| Crystal | Symmetry | Functional | Net magnetic moment [μB/atom] |
|---|---|---|---|
| YMgSi2Te6 | #146 | r2SCAN+rVV10 | 0.00 |
| Ta13Sn2C12 | #164 | r²SCAN | 0.00 |